Calculated properties

tetragonal hafnium(IV) silicate [I41/amd, tetragonal], point defect Co_Hf, charge 0, spin 5/2, about Cs symmetry, nucleus: Si with 4 O at 1.58 to 1.66 Å, 3.3 Å from the atom with the most spin / r2SCAN on HSE06 geometries / net spin on the atom (in its Voronoi cell) -0.011 electrons
amorphous In-Zn oxide (In:Zn = 1:2), O atom (neighbours Zn at 1.90 Å (which has 4 O), Zn at 1.92 Å (4 O), Zn at 1.96 Å (4 O), Zn at 2.16 Å (4 O); 3.8 Å from the defect) at an O vacancy holding one H (charge -1; as H on metal; the missing O was bonded to 2 In and 2 Zn; nearest metals Zn at 1.9 Å, In at 1.9 Å, Zn at 2.4 Å, In at 2.6 Å and Zn at 3.0 Å) / LAK ΔSCF on r2SCAN geometries (remark: not checked against measurements; a learned potential made the glass; it may ionize in a larger cell; metals trap two of the electrons, and in HSE06 such forms are almost never as stable as charge +1; without the cell's charged background, about 0.2 eV higher per unit of positive charge) / core-level O 1s binding-energy shift (relative to its element's mean in the defect-free film) 0.03 eV
cubic carbon [Fd-3m, cubic], Sn dopant at an C lattice site, 1/2⟨110⟩{001} Lomer edge dislocation,, Burgers vector 1/2⟨110⟩, line along ⟨110⟩, glide plane (001), core structure: 5/7 ring, one defect per 10.1 Å of line / HSE06 on r2SCAN geometries (remark: the same calculation in r2SCAN missed its lab check in Si; the crystal between the cell's cores is strongly sheared) / binding energy to the dislocation (positive if they attract, charge 0) 8.79 eV
the gas-phase ion-pair formation e⁻ + IrCp(OH2) → IrCp⁻ + H2O⁺ + e⁻ / CCSD(T)//ωB97X-D3(BJ) (remark: not checked against measurements; a ground state's spin is unsure) / thermochemical threshold energy at 0 K 12.20 eV
diamond-cubic germanium, point defect Zn_i, at the measured lattice, charge +1, spin 1/2, about Td symmetry, nucleus: Ge with 4 Ge at 2.45 Å, 7.36 Å from the atom with the most spin, mean of 4 alike / DD-PBE0 on HSE06 geometries (remark: probably depends on the cell's size; the isotropic part lacks core polarization) / isotropic ⁷³Ge hyperfine coupling a -1.97 MHz / axial ⁷³Ge hyperfine coupling b (A∥ = a + 2b) -0.03 MHz
a-SiO2 (4.1 OH/nm²), reaction O-H* + O-InEt2* → (O)2InEt* + C2H6 (later ligand exchange; following O-H* + InEt3 → O-InEt2* + C2H6; the grafted In is bonded to one O and one OH of the surface), lateral cell size 1.45 nm² / r2SCAN+rVV10 (remark: one patch of a glass that a learned potential made) / change in the cell's outward dipole (after the step, with any gaseous product gone, from the surface before the step) 0.03 e Å
the reactant complex of the gas-phase protolysis SiH2(N(CH3)2)(OH) + H2O → SiH(N(CH3)2)(OH)2 + H2, singlet / ωB97X-D3(BJ) / H-H distance (bond that the reaction forms) 3.14 Å / H-H Mayer bond order (bond that the reaction forms) 0.00
tellurium-doped 2H-WSe2 (P63/mmc) at a doping level of 3.2×10²⁰ atoms/cm³ (1% Se-site substitution), bulk layered compound, periodic impurities in the neutral charge state, lattice vectors from r2SCAN+rVV10 before doping, SOC off / r2SCAN on r2SCAN+rVV10 geometries (remark: not checked against measurements) / energy of the conduction valley at 0.25 of the way from K to H relative to the band edge (undoped host) 0.255 eV / change on doping in the energy of the conduction valley at 0.25 of the way from K to H relative to the band edge 0.006 eV / depth of the valence valley at K below the valence band edge (undoped host) 0.225 eV / change on doping in the depth of the valence valley at K below the valence band edge -0.005 eV
attack of two HF on the Si–O bond of Si(NH2)3–OSiH3 (SiON cluster model) in water, associative mechanism, 3 additional explicit waters, preformed etchant complex at 1 mol/L / PBE0-D3(BJ)/SMD//B3LYP-D4 (remark: this method missed its lab check) / Gibbs energy of the third intermediate relative to the separated reactants (adduct, 25 °C) -100.7 kJ/mol / Gibbs energy of the fourth transition state relative to the separated reactants (Si-O breaks, 25 °C) -28.2 kJ/mol / Gibbs energy of the product complex relative to the separated reactants (25 °C) -84.0 kJ/mol
CaMgSi2O6 with an amorphous structure, reaction Si-O + HF → Si-F + H-O of one molecule with one Si-O bond, attack on Si bonded to 4 O, cleaving one typical 1.65 Å bond to O that bridges 2 Si at 121° / transition-state theory on r2SCAN+rVV10 (remark: not checked against measurements; a learned potential made the glass; other bonds change too; includes the molecule's move from another atom, where it may react more easily; rough, as the saddle's unstable mode wasn't resolved; no tunnelling or back reaction) / log10 of the prefactor in s⁻¹ (including the zero-point term, 25 °C) 11.9 / log10 of the prefactor in s⁻¹ (including the zero-point term, 400 °C) 12.5 / log10 of the prefactor in s⁻¹ (including the zero-point term, 900 °C) 12.7
wurtzite AlN [P63mc], Be on Al's site next to Ge on Al's site, charge -1, spin 1/2, about Cs symmetry, nucleus: Al with 4 N at 1.86 to 1.90 Å, 3.16 Å from the atom with the most spin, mean of 2 alike / PBEsol on HSE06 geometries (remark: this charge is never the stable one; rough, as it's sensitive to the k-mesh; the isotropic part lacks core polarization) / isotropic ²⁷Al hyperfine coupling a 17.3 MHz / axial ²⁷Al hyperfine coupling b (A∥ = a + 2b) 1.25 MHz
indium zinc oxide (amorphous, 5 In per 1 Zn), O atom (bonded to 3 In; 2.17 Å from the defect) at interstitial H (charge +1; as a hydroxyl; nearest metals Zn at 2.4 Å, In at 2.7 Å, In at 2.8 Å, In at 3.0 Å and In at 3.5 Å) / LAK on r2SCAN geometries (remark: such values missed their lab check; a learned potential made the glass) / quadrupole coupling C_Q of ¹⁷O 4.74 MHz
initially bare Si(100), with buckled dimers (p(2×2)), then modified (added HCl: 1.7 per nm²), recoil ejection of SiCl from the surface, kick along the outward normal to the group SiCl as a whole, which has 3 Si-Si bonds to the surface and whose Si lies 1.94 Å below the highest atom, 1.18 nm² cell at 0 K / r2SCAN molecular dynamics (remark: this method missed its lab check on differences between elements' cohesive energies; a weaker kick sends it skimming sideways, and might free it in the end; the threshold for a recoil of one of its atoms alone could be quite different) / threshold recoil energy 9.18 eV / ratio of the threshold recoil energy to the frozen-atom removal energy 1.49
indium gallium oxide (amorphous, 2 In per 1 Ga), O vacancy (charge +1; the missing O was bonded to 2 In and 2 Ga; nearest metals Ga at 1.8 Å, In at 2.5 Å, Ga at 2.6 Å, In at 2.8 Å and Ga at 3.4 Å) / HSE06 hybrid DFT (remark: not checked against measurements; a learned potential made the glass; it may ionize in a larger cell) / energy relative to the mean of the two neighbouring charge states (positive if this form is never stable) 1.91 eV
aqueous-phase oxidation of Si(SiH3)F2-SiH3 (a model cluster for silicon) by HO2⁻ at the Si-Si bond, etchant 1 mol dm⁻³, 1 additional explicit solvent water, stepwise oxidation / ωB97M-V/SMD//B3LYP-D4 (remark: this method missed its lab check; with so few waters the separated reactants lie too high, so the etchant seems too reactive) / Gibbs energy of the fourth transition state relative to the separated reactants (2 Si-O bonds form, Si-Si breaks, O-O breaks and H transfer, 25 °C) -31.7 kJ/mol / Gibbs energy of the product complex relative to the separated reactants (25 °C) -614.0 kJ/mol
oxygen vacancy in amorphous indium–hafnium–zinc oxide (In:Hf:Zn atomic ratio 3:1:2) / HISS (remark: a learned potential made the glass; not checked against measurements) / standard deviation over sites of the lowest single-hop barrier (charge +2, the vacancy moves) 0.34 eV
c-boron nitride, point defect Ba_B / r2SCAN meta-GGA (remark: this charge state isn't settled) / Bader charge of the Ba atom (defect charge +3) 1.60 e / Bader charge of the Ba atom (defect charge +2) 1.61 e / Bader charge of the Ba atom (defect charge +1) 1.57 e / Bader charge of the Ba atom (defect charge -1) 1.26 e
single Ti adatom on 1.5% biaxially tensile-strained Ni(111) / transition-state theory on r2SCAN+rVV10 with RPBE's prefactor (remark: not checked against measurements; only a scale, as the barrier is under 3 kT) / rate per path of hopping in the easiest direction (250 °C) 1.5e+11 s⁻¹ / rate per path of hopping in the easiest direction (400 °C) 2.9e+11 s⁻¹
3C-gallium monophosphide, point defect P_Ga, charge -1, spin 1/2, about C3v symmetry, nucleus: Ga with 4 P at 2.35 to 2.37 Å, 3.99 Å from the atom with the most spin, mean of 6 alike / r2SCAN on HSE06 geometries (remark: the isotropic part lacks core polarization; in a test radical the isotropic part was over 25% off the all-electron value) / isotropic ⁶⁹Ga hyperfine coupling a -15.8 MHz / axial ⁶⁹Ga hyperfine coupling b (A∥ = a + 2b) 1.24 MHz
tin interstitial in amorphous Hf41Si11N48, starting positions at the largest voids, after relaxation, mean over sites / PBEsol on r2SCAN geometries (remark: not checked against measurements; a learned potential made the glass) / solution energy (against bulk Sn) 1.17 eV
tetragonal pentatungsten trisilicide [I4/mcm, tetragonal], W5Si3-type, (110)[1-11] shear, other stress components relaxed / r2SCAN meta-GGA / lowest phonon frequency (of the zone-centre optical modes, negative if imaginary, at 21% shear strain) 1.60 THz
transfer of one hydrogen atom from SiH3CH3* to the surface, leaving SiH2CH3*, on Cl-modified CoSi(100) (Co/Si-terminated, 8.5 preadsorbed Cl/nm²), lateral cell area: 1.17 nm² / rev-vdW-DF2 (remark: the surface itself rearranges) / Si-H distance in the transition state (breaking bond) 2.35 Å / magnitude of the transition state's imaginary frequency (rigid slab) 509 cm-1 / net Bader charge on the adsorbate in the transition state 0.05 e / zero-point correction to the forward barrier -0.03 eV
cubic SrTiO3 [Pm-3m], Ba on Sr's site, with the pure elements as reservoirs / HSE06 hybrid DFT (remark: not checked against measurements) / formation energy with Fermi level in mid gap 0.32 eV / most stable charge with Fermi level in mid gap 0.00 e / formation energy with Fermi level at valence band top (charge 0) 0.32 eV
F-43m phase of SiGe with V-for-Si substitution at 6.25% of the Si positions (doping level 1.5×10²¹ cm⁻³), atomically ordered alloy, neutral dopants on a regular lattice, r2SCAN cell of the dopant-free crystal, SOC off / HSE06 on r2SCAN geometries (remark: not checked against measurements) / calculated band gap of the undoped host 1.091 eV